Calculated properties

With PBE+U, we obtain for orthorhombic LiNi2SnF9 (Cccm, orthorhombic) a magnetic moment per atom of 0.00 Bohr magnetons per atom.
Calculations on trigonal Mn2ZnTe3 (P-3m1, trigonal) (uniaxial [0001] strain of -1.5%) with DFT (LDA) yield a magnetic moment per atom of 1.23 Bohr magnetons per atom.
Measurements on unstrained MnP (MnP type, Pnma) find a saturation moment per atom of 0.65 μB (saturation magnetisation). With DFT-PBE, we obtain for orthorhombic manganese phosphide (uniaxial [010] strain of -1.5%) a magnetic moment per atom of 0.67 Bohr magnetons per atom.
With DFT (r2SCAN), we obtain for orthorhombic Rb2VOF4 (Cmcm, orthorhombic) a magnetic moment per atom of 0.12 Bohr magnetons per atom.
With DFT-PBE, we obtain for Fe2CoPd (R3m) a magnetic moment per atom of 1.88 Bohr magnetons per atom.
Calculations on rutile MoO2 (P42/mnm) with TPSS yield a magnetic moment per atom of 0.67 Bohr magnetons per atom.
Calculations on FeNbAs2Cl2 (P-6m2) (spins ferromagnetic) with DFT (r2SCAN) yield a magnetic moment per atom of 0.36 Bohr magnetons per atom.
Calculations on tetragonal Ti2MnFe (P4/mmm, tetragonal) (ε_biax = +2.25% in the (001) plane, all other strains zero) with PBE+D2 yield a magnetic moment per atom of 0.15 Bohr magnetons per atom.